Within r²SCAN on r²SCAN+rVV10 geometries, an O atom (bonded to H and C, and to Hf of the surface; donating an H bond to O) of intact adsorbed EtOH on fluorinated (001) surface of monoclinic HfO$_{2}$ with a bridging F coverage of 7.6 nm⁻² (at a coverage of 0.95/nm²) (remark: one of several forms of this termination; the surface is metastable, as it has a lower form) is found to have a Bader charge of O (ground state) of -1.25 e, a Bader charge of O (with the core hole, counting its charge) of -0.80 e and an adsorbate's gain of Bader electrons with the core hole (which overstates the charge transfer) of 0.17.